With PET-OMat-S (machine-learned potential), we obtain for Ge9Si (space group I-4m2) (+2.4% biaxial strain in the (001) plane) a total energy per atom referenced to zero strain of 8.859 meV per atom and a mean in-plane stress σ∥ (positive = tensile) of 2.413 GPa.
With PET-OMAD-S (machine-learned potential), we obtain for SrAu2 (space group P6/mmm, hexagonal) (-0.5% biaxial strain parallel to (0001)) a total energy per atom referenced to zero strain of 0.586 meV per atom and a mean in-plane stress σ∥ (positive = tensile) of -0.776 GPa.
With PET-OMat-S (machine-learned potential), we obtain for Nb3WO8 (space group Cmmm, orthorhombic) (under biaxial strain of +2% in the (010) plane, other dimensions fixed) a total energy per atom referenced to zero strain of 14.74 meV per atom and a mean in-plane stress σ∥ (positive = tensile) of 8.713 GPa.
With PBEsol, we obtain for In5AlP4As2 (space group P3m1, trigonal) (-3% biaxial strain parallel to (0001)) a total energy per atom referenced to zero strain of 21.13 meV per atom and a mean in-plane stress σ∥ (positive = tensile) of -4.538 GPa.
Calculations on Co4GeSi3 (space group R3, rhombohedral) (-1.2% biaxial strain parallel to (10-10)) with GFN1-xTB (tight binding) yield a total energy per atom referenced to zero strain of 3.012 meV per atom and a mean in-plane stress σ∥ (positive = tensile) of -3.556 GPa.
Calculations on Sn2SSe (space group Pmm2, orthorhombic) (uniaxial strain ∥ [001]: -0.75%) with PBE yield a total energy per atom referenced to zero strain of 0.192 meV per atom and a uniaxial stress (tension positive) of -0.277 GPa.
With SevenNet-l3i5 (machine-learned potential), we obtain for Ta2NbWMo2 (space group Cmm2, orthorhombic) (+1% biaxial strain parallel to (100)) a total energy per atom referenced to zero strain of 2.519 meV per atom and a mean in-plane stress σ∥ (positive = tensile) of 2.356 GPa.
With PET-OMat-S (machine-learned potential), we obtain for cubic perovskite LaAlO3 (+1.5% biaxial strain parallel to (110)) a total energy per atom referenced to zero strain of 6.267 meV per atom and a mean in-plane stress σ∥ (positive = tensile) of 5.901 GPa.
With rev-vdW-DF2, we obtain for Sn3PtSe8 (space group P-3m1, trigonal) (+0.8% biaxial strain parallel to (0001)) a total energy per atom referenced to zero strain of 1.102 meV per atom and a mean in-plane stress σ∥ (positive = tensile) of 0.896 GPa.
Calculations on W2MoSi6 (space group C222, orthorhombic) (+0.75% biaxial strain parallel to (001)) with MACE-MPA-0 (machine-learned potential) yield a total energy per atom referenced to zero strain of 2.421 meV per atom and a mean in-plane stress σ∥ (positive = tensile) of 3.775 GPa.
Calculations on AuCuSn2 (space group P-3m1) (-1.5% uniaxial strain along [1-100]) with PBE (remark: doubtful) yield a total energy per atom referenced to zero strain of 0.388 meV per atom.
With rev-vdW-DF2, we obtain for h-BN (space group P63/mmc) (-0.75% biaxial strain in the (0001) plane) a total energy per atom referenced to zero strain of 3.611 meV per atom and a mean in-plane stress σ∥ (positive = tensile) of -8.429 GPa.
With EAM (force field), we obtain for TiTaCo6 (space group P4/mmm, tetragonal) (uniaxial strain ∥ [100]: -1%) a total energy per atom referenced to zero strain of 0.401 meV per atom and a uniaxial stress (tension positive) of -1.020 GPa.
With Tersoff (force field), we obtain for beta-SiC (uniaxial strain ∥ [110]: +1.2%) a total energy per atom referenced to zero strain of 2.249 meV per atom and a uniaxial stress (tension positive) of 5.947 GPa.
With PET-OMAD-S (machine-learned potential), we obtain for Sr3Ca3Au2Hg2 (space group Amm2, orthorhombic) (-1% biaxial strain parallel to (001)) a total energy per atom referenced to zero strain of 0.879 meV per atom and a mean in-plane stress σ∥ (positive = tensile) of -0.433 GPa.
With PBE+D3(BJ), we obtain for Sb2Te3 (space group R-3m, rhombohedral) (-0.5% biaxial strain parallel to (0001)) a total energy per atom referenced to zero strain of 0.365 meV per atom and a mean in-plane stress σ∥ (positive = tensile) of -0.367 GPa.
Calculations on Hf2S (space group P63/mmc, hexagonal) (under biaxial strain of -2.4% in the (0001) plane, other dimensions fixed) with SevenNet-l3i5 (machine-learned potential) yield a total energy per atom referenced to zero strain of 22.36 meV per atom and a mean in-plane stress σ∥ (positive = tensile) of -8.012 GPa.
Calculations on TaNb5N6 (space group Pmm2, orthorhombic) (uniaxial strain ∥ [100]: +1%) with PBE yield a total energy per atom referenced to zero strain of 1.309 meV per atom and a uniaxial stress (tension positive) of 4.561 GPa.
Calculations on Pb5SSe2Te2 (space group R3m, rhombohedral) (-1.2% biaxial strain parallel to (0001)) with PET-OMat-S (machine-learned potential) yield a total energy per atom referenced to zero strain of 1.569 meV per atom and a mean in-plane stress σ∥ (positive = tensile) of -0.661 GPa.
Calculations on CuAu-ordered Ga2PAs (space group P-4m2) (+1% uniaxial strain along [001]) with GFN1-xTB (tight binding) yield a total energy per atom referenced to zero strain of 0.465 meV per atom and a uniaxial stress (tension positive) of 0.652 GPa.
Calculations on Pb4GeSn3 (space group P2, monoclinic) (uniaxial strain ∥ [001]: -1%) with PET-OMat-S (machine-learned potential) yield a total energy per atom referenced to zero strain of 0.245 meV per atom and a uniaxial stress (tension positive) of -0.195 GPa.
Calculations on 3R-GaSe (under biaxial strain of +2% in the (0001) plane, other dimensions fixed) with LDA yield a total energy per atom referenced to zero strain of 7.131 meV per atom and a mean in-plane stress σ∥ (positive = tensile) of 2.364 GPa.
Calculations on In4PAs3 (space group R3m, rhombohedral) (+3% biaxial strain parallel to (0001)) with LAK yield a total energy per atom referenced to zero strain of 17.79 meV per atom and a mean in-plane stress σ∥ (positive = tensile) of 3.303 GPa.
Calculations on rutile SnO2 (uniaxial strain ∥ [001]: +0.75%) with PBE yield a total energy per atom referenced to zero strain of 0.585 meV per atom and a uniaxial stress (tension positive) of 2.060 GPa.
Calculations on Sr3HfTi2O9 (space group P4/mmm) (-1.6% biaxial strain in the (110) plane) with MACE-MPA-0+D3(BJ) (machine-learned potential) yield a total energy per atom referenced to zero strain of 7.511 meV per atom and a mean in-plane stress σ∥ (positive = tensile) of -6.078 GPa.
With MACE-MPA-0 (machine-learned potential), we obtain for SnGeO4 (space group Cmmm) (+0.75% shear strain between [100] and [001]) a total energy per atom referenced to zero strain of 0.265 meV per atom and a σ_shear of 1.024 GPa.
Calculations on Cd2SeTe (space group R3m, rhombohedral) (+2% biaxial strain parallel to (0001)) with PET-MAD-S 1.6+D3(BJ) (machine-learned potential) yield a total energy per atom referenced to zero strain of 5.103 meV per atom and a mean in-plane stress σ∥ (positive = tensile) of 1.307 GPa.
With SevenNet-0 (machine-learned potential), we obtain for FeCo2Ga (space group Cmmm, orthorhombic) (+2% biaxial strain parallel to (001)) a total energy per atom referenced to zero strain of 2.281 meV per atom and a mean in-plane stress σ∥ (positive = tensile) of 1.562 GPa.
Calculations on AlN (-2.4% biaxial strain parallel to (0001)) with SevenNet-l3i5 (machine-learned potential) yield a total energy per atom referenced to zero strain of 17.97 meV per atom and a mean in-plane stress σ∥ (positive = tensile) of -11.78 GPa.
With HSE06, we obtain for CaB6 (space group Pm-3m, cubic) (+1.6% biaxial strain parallel to (110)) (remark: doubtful: it includes the strain energy of another functional's geometry) a total energy per atom referenced to zero strain of 5.468 meV per atom.
Calculations on HfTiN (space group Cmmm) (+2.4% uniaxial strain along [001]) with PET-OMat-S (machine-learned potential) yield a total energy per atom referenced to zero strain of 8.345 meV per atom and a uniaxial stress (tension positive) of 7.812 GPa.
With MACE-MPA-0 (machine-learned potential), we obtain for IrPtGeSi (space group P21/m, monoclinic) (uniaxial [010] strain of -4.5%, laterally clamped) a total energy per atom referenced to zero strain of 25.90 meV per atom and a uniaxial stress (tension positive) of -12.41 GPa.